Within B3LYP-D4/C-PCM, the aqueous cleavage of the Ga-N bond of Ga(OH)2(H2O)-NH2 (a cluster model of GaN) by HCl (3 further explicit waters, etchant at 1 mol/L, its parts already together, a path on which the metal first binds the new group) (remark: this method missed its lab check; the metal has fewer neighbors than in many solids, so may react far more easily than its film; the metal may hold too few waters; ωB97M-V's barriers on metals are below measured ones) is found to have a Gibbs energy rise at 25 °C (between the two points that set ωB97M-V's barrier) of 46.4 kJ/mol.
Within B3LYP-D4/C-PCM, the aqueous cleavage of the Si-N bond of Si(NH2)3-NHSi(NH2)3 (a cluster model of silicon nitride) by HF with H3O⁺ (3 further explicit waters, etchant at 1 mol/L, its parts already together, associative path) (remark: this method missed its lab check; probably overstates the barrier, as another protonated group would leave first; ωB97M-V's Si-N barriers are far below those from measured etch rates) is found to have a Gibbs energy rise at 25 °C (between the two points that set ωB97M-V's barrier) of 51.6 kJ/mol.